Calculations on Nb on W's site in BiAuW2O8 (C2/c) with r²SCAN, against HSE06's band edges yield an acceptor level position above Ev of 0.48 eV, a deepest defect transition level, from the nearer of the VBM and CBM of 0.48 eV and a defect capture barrier Eb (classical) of 0.78 eV.
With r²SCAN+rVV10, we obtain for Na2PbZnO4 (I-4) a calculated bandgap of 0.94 eV.
Calculations on BaPdSb (P63/mmc) with r2SCAN yield a magnetic moment per atom of 0.00 μ_B/atom.
With r²SCAN, we obtain for Be-doped GaSb (10^19.33 cm⁻³) grown at 700 °C with an anion share of 1 a common logarithm of the number of holes per cubic centimeter of 19.33, a log10 of the compensating charge concentration in cm⁻³ of 15.19 and a supersaturation Δμ of -0.696 eV.